r2SCAN run on InLi4O2 (R-3m) finished: total magnetic moment per atom = 0.00 μ_B/atom
r2SCAN+DMFT at 600 K with a fixed double counting, paramagnetic run on YVSi (Pnma), double counting: fixed, bands: r2scan, kelvin: 600 finished: DMFT bandgap Eg in the PM phase = 0.0 eV, largest dynamically screened local magnetic moment along a single axis in the paramagnetic phase (DMFT) = 1.04 μB, largest single-axis instantaneous local moment from dynamical mean-field theory = 2.15 μB